According to DFT-PBE, a Vac$_{Si}^{×}$ center in silicon in R$\bar{3}$m (referenced to the elemental phases, 32 atoms per supercell, biaxial ε$_∥$ = +1% in (111)) (remark: doubtful: it includes the strain energy of another functional's geometry) has a defect formation energy of 3.90 eV. Measurements on Si (Fd-3m) find a vacancy formation energy of 4 eV (high-purity bulk, sealed in hydrogen atmosphere).
According to DFT-PBE, a Zn$_{Sn}^{×}$ center in spinel zinc orthostannate (28-atom cell, chemical potentials of the pure elements) (remark: doubtful) has a defect formation energy of 3.07 eV.
At the MACE-MPA-0 (machine-learned potential) level, a Vac$_{O}^{×}$ center (next to 2 Mg and 2 Zn) in ordered Mg$_{0.5}$Zn$_{0.5}$O in Ima2 (32-atom cell, chemical potentials of the pure elements) shows a defect formation energy of 5.27 eV.
At the SCAN level, a Se$_{Sn}^{×}$ center (next to 5 S and 1 Se) in ordered ZrSnS$_{2.5}$Se$_{1.5}$ in Cm (24-atom cell, chemical potentials of the pure elements) (remark: doubtful: it includes the strain energy of another functional's geometry) shows a defect formation energy of 1.96 eV.
At the DFT-r2SCAN level, a neutral C vacancy in PbGeC2 in P-4m2 (32-atom cell, from the pure elements) (remark: doubtful: it includes the strain energy of another functional's geometry) shows a defect formation energy of 0.10 eV.
At the DFT-r2SCAN level, an Al$_{In}^{×}$ center (next to 1 As and 3 Sb) in ordered In$_{0.4}$Al$_{0.6}$As$_{0.4}$Sb$_{0.6}$ in Cm (30-atom cell, chemical potentials of the pure elements) shows a defect formation energy of -0.19 eV.
At the PET-MAD-S 1.6 (machine-learned potential) level, an As$_{Al}^{×}$ center (site 1 of 4) in ordered AlP$_{0.75}$As$_{0.25}$ in Cm (48-atom cell, chemical potentials of the pure elements) shows a defect formation energy of 2.69 eV.
At the DFT-PBEsol level, a H$_{i}^{×}$ center in theta-tantalum nitride (supercell of 36 atoms, under tantalum-rich conditions) shows a defect formation energy of 1.00 eV.
According to SevenNet-l3i5 (machine-learned potential), a neutral Sn vacancy in TaSnS2 in P63/mmc (32-atom cell, from the pure elements) has a defect formation energy of 0.36 eV.
According to DFT-PBE, a Vac$_{O}^{×}$ center in tetragonal hafnium oxide (supercell of 48 atoms, under oxygen-rich conditions) (remark: doubtful: it includes the strain energy of another functional's geometry) has a defect formation energy of 5.96 eV.
According to DFT (LDA), a neutral Cl vacancy in ZrPCl in P3m1 (under +2.4% of biaxial strain in the (0001) plane, 27-atom cell, from the pure elements) (remark: doubtful: it includes the strain energy of another functional's geometry) has a defect formation energy of 4.12 eV.
According to DFT-r2SCAN, a neutral missing Na atom (VNa) in hexagonal F6 Na2 Th1 in P-62m, hexagonal (27-atom cell, from the pure elements) has a defect formation energy of 7.21 eV.